Computed values

crystal & space group & case & method & result \\
\hline
elpasolite Rb2NaAlF6 & Fm-3m & electrons & r2SCAN+SOC & largest ratio of power factor to scattering time at 300 K 2.9 ×10¹⁰ W/(m K² s); largest ratio of power factor to scattering time at 600 K 8.2 ×10¹⁰ W/(m K² s); largest ratio of power factor to scattering time at 900 K 15 ×10¹⁰ W/(m K² s) \\
BaLi₂Si & Pmmn & - & HSE06+SOC & intrinsic conductivity per unit relaxation time (σ/τ) at T = 300 K 6.6 ×10¹⁸ per Ω m s; intrinsic conductivity per unit relaxation time (σ/τ) at T = 600 K 9.7 ×10¹⁸ per Ω m s; intrinsic conductivity per unit relaxation time (σ/τ) at T = 900 K 13 ×10¹⁸ per Ω m s \\